Task: estimate the GW (G0W0 from r2SCAN) result for SnGe4SSe4 [R3m].
Answer: calculated energy gap 0.39 eV

Q: What does HSE06 give for the (100) B2 Ir1 La1 Ru1 surface [I-4m2] (3.9 Å film)?
A: The calculated energy gap is 0.00 eV.

Q: What does HSE06 give for Ag1 Pd2 Sr2 [P4/mbm]?
A: The calculated energy gap is 0.00 eV.

Task: estimate the HSE06 result for the (110) Ag7 Pt3 surface [Pmm2] (6.9 Å film).
Answer: calculated energy gap 0.00 eV

Task: estimate the HSE06 result for Hf3ZrW2Si6C12 [P31m].
Answer: calculated energy gap 0.00 eV

Task: estimate the r2SCAN result for magnesium orthogermanate (Mg₂GeO₄) [Cmc2₁].
Answer: calculated energy gap 4.20 eV
Experiment gives Mg2GeO4 (spinel, Fd-3m) an optical gap of 5.1 eV (film, spectroscopic ellipsometry).

Q: What does HSEsol give for Y2Fe2Ga [P2/m]?
A: The calculated energy gap is 0.00 eV.

Q: What does r2SCAN give for Mn1 Ni7 Pd3 Pt1 [Pmm2]?
A: The calculated energy gap is 0.00 eV.